Crystal  Case  Theory  Remark  Result
amorphous indium gallium zinc oxide with an atomic ratio of In:Ga:Zn = 5:1:3  O atom (bonded to 3 In and 1 Zn; 3.87 Å from the defect) at an O vacancy (charge +2; the missing O was bonded to 3 In and 1 Zn; nearest metals Zn at 2.1 Å, In at 2.5 Å, In at 2.6 Å, In at 2.8 Å and Zn at 3.1 Å)  LAK on r2SCAN geometries  such values missed their lab check; a learned potential made the glass; includes a lasting rearrangement of the glass  ¹⁷O quadrupole coupling constant (C_Q) 0.98 MHz
amorphous In-Zn-O with In:Zn = 1:1  O atom (bonded to 1 In and 2 Zn; 3.44 Å from the defect) at an O vacancy (charge 0; the missing O was bonded to 1 In and 3 Zn; nearest metals In at 1.5 Å, Zn at 1.9 Å, Zn at 2.2 Å, Zn at 2.9 Å and Zn at 3.3 Å)  LAK on r2SCAN geometries  such values missed their lab check; a learned potential made the glass  ¹⁷O quadrupole coupling constant (C_Q) 2.40 MHz
amorphous Ga$_2$O$_3$  O atom (bonded to 3 Ga; 2.70 Å from the defect) at an O vacancy with one H 2.5 Å away (charge -1; as H on metal; the missing O was bonded to 3 Ga; the metals nearest to the vacant site are Ga at 1.1 Å, Ga at 1.6 Å, Ga at 2.5 Å, Ga at 3.1 Å and Ga at 3.4 Å)  r²SCAN  such values missed their lab check; a learned potential made the glass; metals trap two of the electrons  ¹⁷O quadrupole coupling constant (C_Q) 5.80 MHz; asymmetry parameter η of the electric field gradient tensor 0.28
amorphous indium gallium zinc oxide with an atomic ratio of In:Ga:Zn = 2:1:2  O atom (bonded to 2 In, 1 Ga and 1 Zn; 3.91 Å from the defect) at interstitial H (charge +1; as a hydroxyl; nearest metals In at 2.6 Å, Zn at 2.7 Å, In at 2.7 Å, Ga at 2.7 Å and In at 3.0 Å)  LAK on r2SCAN geometries  such values missed their lab check; a learned potential made the glass  ¹⁷O quadrupole coupling constant (C_Q) -2.69 MHz